{"formula": "LaBi2O4I", "sg": "P4/mmm", "xc": "MACE-MPA-0 (machine-learned potential)", "compression modulus [GPa]": 66}
{"formula": "Co2AuAl4", "sg": "Imm2", "xc": "DFT (PBEsol)", "compression modulus [GPa]": 144}
{"formula": "KRb5Au2Br4", "sg": "C2/m", "xc": "DFT (PBEsol)", "compression modulus [GPa]": 13}
{"formula": "MnFe4Co2Ni", "sg": "I4/mmm", "xc": "DFT (PBEsol)", "compression modulus [GPa]": 199}